DFT results

Within B2GP-PLYP-D3(BJ)//ωB97X-D3(BJ), the gas-phase dissociative ionization e⁻ + RuCpCl(CO) → RuCpCl⁺ + CO + 2 e⁻ (remark: not checked against measurements) is found to have a thermochemical threshold E_th(0 K) of 9.31 eV.

Within CCSD(T)//ωB97X-D3(BJ), the IrI⁺ + O + 2e⁻ channel in electron ionization of gaseous IrOI (remark: not checked against measurements; some of this molecule's thresholds have a large triples correction; a ground state's spin is unsure) is found to have a thermochemical threshold E_th(0 K) of 13.53 eV.